{"formula": "amorphous HfO2 on an amorphous InGa3Zn2O8 substrate", "case": "O atom (bonded to 1 H at 0.97 Å, 1 Ga at 1.91 Å and 1 Zn at 1.92 Å; bonded to the added H; 1.5 Å into the amorphous InGa3Zn2O8 from the interface) at Al on Ga's site with added H (charge +1; 1.4 Å into the amorphous InGa3Zn2O8 from the interface) in a stack", "xc": "PBEsol ΔSCF on HSE06 geometries", "remark": "atoms' shifts narrowly missed their lab check; one small model of the interface", "ΔBE (O 1s, same atom, with defect minus without) [eV]": 1.92, "initial-state contribution to the O 1s core-level shift relative to the same atom without the defect [eV]": 1.31, "final-state relaxation contribution to the O 1s BE shift vs. the same atom with no defect [eV]": 0.61}
{"formula": "amorphous Ga-Zn oxide (Ga:Zn = 2:1)", "case": "O atom (neighbours Ga at 1.83 Å (which has 4 O), Zn at 1.87 Å (3 O), Ga at 1.87 Å (5 O); 2.49 Å from the defect) at interstitial H (charge -1; as H on metal; nearest metals Ga at 1.6 Å, Zn at 1.9 Å, Ga at 3.0 Å, Ga at 3.3 Å and Ga at 3.6 Å)", "xc": "r2SCAN ΔSCF", "remark": "not checked against measurements; a learned potential made the glass; usually not the lowest form at this charge; includes a lasting rearrangement of the glass; without the cell's charged background, about 0.2 eV higher per unit of positive charge", "oxygen 1s core-level binding energy minus its mean value in the film without defects [eV]": -0.37}
{"formula": "amorphous HfO2 on an amorphous Al2O3 substrate", "case": "O atom (bonded to 1 Al at 1.74 Å and 2 Hf at 2.09 to 2.35 Å; 3.0 Å from the defect's centre; 0.2 Å into the amorphous HfO2 from the interface) at an O vacancy with added H (charge +1; 0.5 Å into the amorphous HfO2 from the interface) in a stack", "xc": "HSE06 ΔSCF", "remark": "atoms' shifts narrowly missed their lab check; one small model of the interface; includes a wider rearrangement of the stack; atoms move off their sites", "O 1s BE shift (reference: mean peak position inside the amorphous HfO2, defect absent) [eV]": -0.11}
{"formula": "amorphous Al2O3 on an amorphous SiO2 substrate", "case": "O atom (bonded to 3 Al at 1.78 to 1.92 Å; 2.7 Å from the defect's centre; 0.5 Å into the amorphous Al2O3 from the interface) at interstitial O (charge -2; 0.4 Å into the amorphous SiO2 from the interface) in a stack", "xc": "r2SCAN ΔSCF on HSE06 geometries", "remark": "atoms' shifts narrowly missed their lab check; one small model of the interface; includes a wider rearrangement of the stack; atoms move off their sites; a lower structure may be missing", "O 1s BE shift (reference: mean peak position inside the amorphous Al2O3, defect absent) [eV]": -2.22}
{"formula": "amorphous indium gallium zinc oxide with an atomic ratio of In:Ga:Zn = 5:1:6", "case": "O atom (of a hydroxyl; neighbours Zn at 1.99 Å (which has 4 O), Zn at 1.99 Å (4 O), In at 2.49 Å (4 O); H at 0.971 Å; 0.97 Å from the defect) at interstitial H (charge -1; as a hydroxyl; nearest metals Zn at 2.4 Å, Zn at 2.4 Å, In at 2.6 Å, In at 2.7 Å and Ga at 3.1 Å)", "xc": "r2SCAN ΔSCF", "remark": "a learned potential made the glass; it may ionize in a larger cell; metals trap two of the electrons, and in HSE06 such forms are almost never as stable as charge +1; without the cell's charged background, about 0.2 eV higher per unit of positive charge", "oxygen 1s core-level binding energy minus its mean value in the film without defects [eV]": 1.54}
{"formula": "amorphous HfO2 on an amorphous InGaZn4O7 substrate", "case": "O atom (bonded to 1 H at 1.02 Å, 1 Ga at 1.84 Å and 1 Hf at 2.15 Å; bonded to the added H; at the interface) at an O vacancy with added 2 H (charge +4; 1.8 Å into the amorphous HfO2 from the interface) in a stack", "xc": "r2SCAN ΔSCF on HSE06 geometries", "remark": "atoms' shifts narrowly missed their lab check; one small model of the interface; includes a wider rearrangement of the stack; the passivant doesn't stay bonded at the defect", "ΔBE (O 1s, same atom, with defect minus without) [eV]": 1.88}
{"formula": "HfO2 with an interfacial layer of SiO2 on Si0.75Ge0.25(001) strained to match silicon", "case": "O atom (bonded to 2 Si at 1.61 to 1.62 Å with an angle of 152°; 3.0 Å from the defect's centre; 2.4 Å into the amorphous SiO2 from the Si0.75Ge0.25/SiO2 interface at the channel's upper face) at a Si dangling bond (backed by one Ge, one O and one Si) with added S (charge -1; 0.2 Å into the Si0.75Ge0.25 from the Si0.75Ge0.25/SiO2 interface at the channel's upper face) in a stack", "xc": "r2SCAN ΔSCF on HSE06 geometries", "remark": "atoms' shifts narrowly missed their lab check; one small model of the interface; the alloy is an ordered stand-in", "EB(O 1s) − mean EB(O 1s, interior of defect-free a-SiO2 on the upper channel face) [eV]": -0.55}
{"formula": "amorphous ZrO2 on an amorphous Al2O3 substrate", "case": "O atom (bonded to 3 Al at 1.75 to 1.96 Å; 4.3 Å from the defect's centre; 4.7 Å into the amorphous Al2O3 from the interface) at an O vacancy (charge +2; 3.0 Å into the amorphous Al2O3 from the interface) in a stack", "xc": "HSE06 ΔSCF", "remark": "atoms' shifts narrowly missed their lab check; one small model of the interface; includes a wider rearrangement of the stack", "ΔBE (O 1s, same atom, with defect minus without) [eV]": 1.52}
{"formula": "amorphous oxide of In and Zn in the atomic ratio 1:5", "case": "O atom (of a hydroxyl; neighbours Zn at 1.96 Å (which has 3 O), Zn at 2.02 Å (4 O), Zn at 2.04 Å (4 O); H at 1.026 Å; 1.03 Å from the defect) at an O vacancy holding two H (charge +2; as one H on metal and a hydroxyl; the missing O was bonded to 4 Zn; nearest metals Zn at 1.7 Å, Zn at 2.0 Å, Zn at 2.2 Å, Zn at 2.6 Å and In at 3.1 Å)", "xc": "r2SCAN ΔSCF", "remark": "a learned potential made the glass; includes a lasting rearrangement of the glass; without the cell's charged background, about 0.2 eV higher per unit of positive charge", "oxygen 1s core-level binding energy minus its mean value in the film without defects [eV]": 1.16}
{"formula": "amorphous oxide of In and Ga in the atomic ratio 1:5", "case": "O atom (of a hydroxyl; neighbours Ga at 1.85 Å (which has 4 O), In at 2.12 Å (6 O); H at 1.019 Å; 1.02 Å from the defect) at interstitial H (charge +1; as a hydroxyl; nearest metals Ga at 2.4 Å, Ga at 2.5 Å, In at 2.5 Å, Ga at 2.7 Å and Ga at 3.3 Å)", "xc": "LAK ΔSCF on r2SCAN geometries", "remark": "a learned potential made the glass; without the cell's charged background, about 0.2 eV higher per unit of positive charge", "oxygen 1s core-level binding energy minus its mean value in the film without defects [eV]": 0.81}
{"formula": "amorphous indium gallium zinc oxide with an atomic ratio of In:Ga:Zn = 1:1:2", "case": "O atom (neighbours Zn at 1.87 Å (which has 3 O), Zn at 1.96 Å (4 O), Zn at 1.97 Å (5 O), In at 2.26 Å (5 O); 2.96 Å from the defect) at an O vacancy (charge +2; the missing O was bonded to 1 Ga and 2 Zn; nearest metals Zn at 2.4 Å, Zn at 2.5 Å, Ga at 3.0 Å, Zn at 3.1 Å and Ga at 3.3 Å)", "xc": "LAK ΔSCF on r2SCAN geometries", "remark": "not checked against measurements; a learned potential made the glass; without the cell's charged background, about 0.2 eV higher per unit of positive charge", "oxygen 1s core-level binding energy minus its mean value in the film without defects [eV]": 0.49}
{"formula": "amorphous oxide of In and Ga in the atomic ratio 1:1", "case": "O atom (of those within 4 Å) whose 1s level changes most at an O vacancy holding one H (charge +1)", "xc": "HSE06 ΔSCF on r2SCAN geometries", "remark": "not checked against measurements; a learned potential made the glass; without the cell's charged background, about 0.2 eV higher per unit of positive charge; some sites aren't minima in HSE06; some sites include a lasting rearrangement of the glass", "relative O 1s binding energy (O mean in the defect-free film set to zero), mean across the 3 sites with 3 In + 1 Ga coordination [eV]": 0.46, "mean O 1s core-level binding-energy shift over the 4 sites bonded to 4 In (relative to the O mean in the defect-free film) [eV]": 0.03, "relative O 1s binding energy (O mean in the defect-free film set to zero), mean across the 3 sites with 1 In + 2 Ga coordination [eV]": 0.05}
{"formula": "HfO2/SiO2/(001) Si heterostructure", "case": "O atom (bonded to 1 B at 1.36 Å and 1 Si at 1.67 Å with an angle of 136°; bonded to the added B; 0.3 Å into the Si from the Si/SiO2 interface at the channel's upper face) at a Si dangling bond (backed by two Si and one O) with B in place of the Si (charge 0; 1.0 Å into the Si from the Si/SiO2 interface at the channel's upper face) in a stack", "xc": "r2SCAN ΔSCF on HSE06 geometries", "remark": "atoms' shifts narrowly missed their lab check; one small model of the interface", "ΔBE (O 1s, same atom, with defect minus without) [eV]": 0.37}
{"formula": "hydroxylated (0001) slab of hexagonal La2O3 (OH coverage: 10.0 nm⁻²)", "case": "surface O atom (bonded to 3 La, and to Zr of the adsorbate; 0.4 Å below the adsorbate-free surface's top heavy atom) beside the adsorbed product of the step O-Zr(C5H5)(NMe2)2* + H2O → O-Zr(C5H5)(NMe2)(OH)* + HNMe2 (earlier: ZrCp(NMe2)3 binds at O-H and loses NMe2 as HNMe2), 0.83 nm⁻² coverage", "xc": "PBEsol ΔSCF on r2SCAN+rVV10 geometries", "remark": "its lab check passed, but had no case like this; one of several forms of this termination; the surface is metastable, as it has a lower form; the substrate's O line converged slowly; the product may have lower forms; a little less sure, as it converged slowly", "XPS chemical shift of O 1s from the substrate component [eV]": 0.18}
{"formula": "amorphous indium gallium zinc oxide with an atomic ratio of In:Ga:Zn = 2:3:1", "case": "O atom (neighbours Ga at 1.85 Å (which has 4 O), In at 2.09 Å (5 O), In at 2.14 Å (4 O); 2.57 Å from the defect) at an O vacancy (charge +2; the missing O was bonded to 3 In; nearest metals In at 2.2 Å, In at 2.4 Å, In at 2.7 Å, Ga at 2.8 Å and Zn at 3.3 Å)", "xc": "HSE06 ΔSCF on r2SCAN geometries", "remark": "not checked against measurements; a learned potential made the glass; without the cell's charged background, about 0.2 eV higher per unit of positive charge", "oxygen 1s core-level binding energy minus its mean value in the film without defects [eV]": 0.42}
{"formula": "pristine Pt(111)", "case": "O atom (in O2; bonded to O, and to Pt of the surface) of reacted O3 (split into O2 (on Pt) and O (on Pt)), 0.94 nm⁻² coverage", "xc": "RPBE ΔSCF on r2SCAN+rVV10 geometries", "remark": "not checked against measurements; other products may be lower", "O 1s XPS BE shift (ref. O bonded to O in O3 gas, adsorbate-free surface WF added) [eV]": -5.38}
{"formula": "(101) face of alpha-cristobalite SiO2 carrying 4.9 hydroxyls per square nanometre as single silanols", "case": "O atom (in Cl2HO3Si; bonded to 2 O) of the adsorbed product of the step O-SiHCl2* + O3 → O-SiCl2(OOOH)* (earlier: SiHCl3 binds at O-H and loses Cl as HCl), 0.61 nm⁻² coverage", "xc": "HSE06 ΔSCF on r2SCAN+rVV10 geometries", "remark": "not checked against measurements; the product may have lower forms; less sure, as electrons probably drifted into a level that the hole pulls down", "O 1s chemical shift relative to O with 2 O neighbors in gas-phase O3 [eV]": -6.24}
{"formula": "baddeleyite (ZrO2)", "case": "Ge-Y pair (Ge_Zr–Y_Zr), charge -1, atom: O with 1 Ge at 1.85 Å, 1 Zr at 2.15 Å and 1 Y at 2.29 Å, 1.8 Å from the defect", "xc": "HSE06 ΔSCF on r2SCAN geometries", "remark": "such values missed their lab check", "O 1s BE shift referenced to the same crystallographic site in the pristine host [eV]": -0.18, "O 1s core-level binding energy shift relative to the average over O sites in the perfect crystal [eV]": -0.43}
{"formula": "amorphous indium gallium zinc oxide with an atomic ratio of In:Ga:Zn = 1:3:2", "case": "hydroxyl's O at interstitial H (charge -1; with two electrons trapped on metals)", "xc": "LAK ΔSCF on r2SCAN geometries", "remark": "a learned potential made the glass; without the cell's charged background, about 0.2 eV higher per unit of positive charge; some sites may ionize in a larger cell; some sites include a lasting rearrangement of the glass; most sites are probably less stable than at charge +1", "average O 1s chemical shift from the mean oxygen binding energy in the defect-free film (33 sites) [eV]": 0.99, "O 1s core-level shift (CLS) from the mean O 1s BE of the defect-free film, minimum across 33 sites [eV]": -0.10, "ΔBE(O 1s) relative to the O mean in the defect-free film (max of 33 sites) [eV]": 2.01, "relative O 1s binding energy (O mean in the defect-free film set to zero), mean across the 8 sites with 1 Ga + 1 Zn coordination [eV]": 1.13, "O 1s core-level shift (CLS) averaged over the 7 sites with 1 In, 1 Ga and 1 Zn as bonded neighbours, referenced to the mean O binding energy in the defect-free film [eV]": 0.88, "relative O 1s binding energy (O mean in the defect-free film set to zero), mean across the 4 sites with 1 In + 1 Zn coordination [eV]": 0.52}
{"formula": "amorphous oxide of In and Ga in the atomic ratio 3:1", "case": "O atom (of a hydroxyl; neighbours In at 2.19 Å (which has 6 O), In at 2.26 Å (7 O), In at 2.26 Å (5 O); H at 0.977 Å; 0.98 Å from the defect) at interstitial H (charge -1; as a hydroxyl; nearest metals In at 2.4 Å, Ga at 2.6 Å, In at 2.6 Å, In at 2.7 Å and In at 2.8 Å)", "xc": "LAK ΔSCF on r2SCAN geometries", "remark": "a learned potential made the glass; it may ionize in a larger cell; metals trap two of the electrons, and in HSE06 such forms are almost never as stable as charge +1; without the cell's charged background, about 0.2 eV higher per unit of positive charge", "oxygen 1s core-level binding energy minus its mean value in the film without defects [eV]": 0.81}
{"formula": "SiO2/Si0.25Ge0.75(001) with the substrate at its relaxed lattice constant", "case": "O atom (bonded to 2 Si at 1.61 Å with an angle of 135°; 3.5 Å from the defect's centre; 2.2 Å into the amorphous SiO2 from the interface) at a Ge dangling bond (backed by two Ge and one Si) with added F (charge 0; 0.2 Å into the amorphous SiO2 from the interface) in a stack", "xc": "r2SCAN ΔSCF on HSE06 geometries", "remark": "atoms' shifts narrowly missed their lab check; one small model of the interface; the alloy is an ordered stand-in", "O 1s BE shift (reference: mean peak position inside the amorphous SiO2, defect absent) [eV]": -0.58}
{"formula": "4H-SiC", "sg": "P63mc, no. 186", "case": "Cl-O pair (Cl_C–O_i), 4H polytype, charge +3, on the C site with 4 Si at 1.88 to 1.90 Å, atom: O with 1 C at 1.43 Å and 1 Si at 1.62 Å, part of the defect", "xc": "PBEsol ΔSCF on r2SCAN geometries", "remark": "such values missed their lab check", "O 1s binding energy minus that of oxygen substituting for carbon in charge state +2 [eV]": -0.95}
{"formula": "amorphous indium gallium zinc oxide with an atomic ratio of In:Ga:Zn = 1:4:1", "case": "O atom (neighbours Ga at 1.86 Å (which has 5 O), Ga at 1.86 Å (3 O); 3.15 Å from the defect) at an O vacancy (charge 0; the missing O was bonded to 3 Ga; nearest metals Ga at 1.5 Å, Ga at 1.7 Å, Ga at 2.5 Å, Ga at 3.3 Å and Ga at 3.5 Å)", "xc": "r2SCAN ΔSCF", "remark": "not checked against measurements; a learned potential made the glass", "oxygen 1s core-level binding energy minus its mean value in the film without defects [eV]": -0.60}
{"formula": "amorphous Al2O3 film on a monolayer of WSe2", "case": "O atom (bonded to 1 H at 0.97 Å and 2 Al at 1.78 to 2.04 Å; 0.0 Å from the defect's centre; 1.7 Å into the amorphous Al2O3 from the interface) at an O dangling bond (backed by one Al) (charge -1; 1.7 Å into the amorphous Al2O3 from the interface) in a stack", "xc": "HSE06 ΔSCF on HSE06+D3(BJ) geometries", "remark": "atoms' shifts narrowly missed their lab check; one small model of the interface; includes a wider rearrangement of the stack; a bond of the stack has broken; the defect has rebonded away from its first site", "O 1s BE shift (reference: mean peak position inside the amorphous Al2O3, defect absent) [eV]": 0.02}